DFT results

We ran DFT (r2SCAN) on PrCoGe3 (I4mm) and found that its bulk resistivity times mean free path along the axis where the product is largest is 22.0 ×10⁻¹⁶ Ω m².
We ran r2SCAN+U+rVV10 on CrSbF10 (P21/c) and found that its net spin moment is 0.08 μB/atom.
We ran r2SCAN+rVV10 on KInCl2 (P4/mmm) and found that its mean Bader atomic volume of potassium is 21.4 Å3, its mean Bader atomic volume of indium is 30.6 Å3 and its mean Bader atomic volume of chlorine is 35.7 Å3.
When VCuAl (P4/nmm) is calculated with DFT (r2SCAN) (remark: metallic, and in good metals electrons carry most of the heat), the bulk-to-shear modulus ratio is 1.88, the longitudinal acoustic velocity is 6.62 km s⁻¹, the shear wave velocity is 3.69 km s⁻¹, the average sound speed v_avg is 4.11 km s⁻¹, the θ_D is 518 K and the minimum lattice thermal conductivity κ_min is 1.4 W m⁻¹ K⁻¹.
We ran DFT (r2SCAN) on Au3Sb2 (Ibam) and found that its optical reflectivity R at 450 nm is 64 %, its optical reflectivity R at 550 nm is 69 %, its optical reflectivity R at 633 nm is 70 % and its optical reflectivity R at 650 nm is 70 %.
We ran r2SCAN+rVV10 on Ba3Bi5 (Fdd2) and found that its average volume per atom is 38.7 Å³/atom.
We ran DFT (r2SCAN) on VCoPdPt (I-4m2) and found that its PDOS(E_F) of vanadium 3d orbitals per eV per atom of V is 0.90, its PDOS(E_F) of cobalt 3d orbitals per eV per atom of Co is 0.45, its PDOS(E_F) of palladium 4d orbitals per eV per atom of Pd is 0.24 and its PDOS(E_F) of platinum 5d orbitals per eV per atom of Pt is 0.18.
We ran DFT (r2SCAN) on Hf6CrBi2 (P-62m) and found that its mean Bader charge on hafnium atoms is 0.84 e, its mean Bader charge on chromium atoms is -1.68 e and its mean Bader charge on bismuth atoms is -1.68 e.
When Na2SnO3 (C2/m) is calculated with r2SCAN shifted to the HSE06 gap, the refractive index in the long-wavelength limit is 1.77, the clamped-ion dielectric permittivity ε(∞) is 3.12, the refractive index at 589 nm is 1.80, the optical anisotropy Δn in the long-wavelength limit is 0.044, the Δn at 589 nm is 0.048 and the ν_d is 35.
When La4In2O (I4/mmm) is calculated with DFT (r2SCAN), the N(E_F) is 0.40 per eV per atom.
When Sb2AsP (Cm) is calculated with hybrid DFT (HSE06), the calculated smallest valence-to-conduction band separation at the same k-point is 0.61 eV, the bandgap calculated with spin–orbit coupling (SOC) is 0.36 eV and the calculated min. direct gap (incl. SOC) is 0.55 eV.
When Ti2VO6 (Pnnm) is calculated with r2SCAN+U, the net spin moment is 0.00 μB/atom.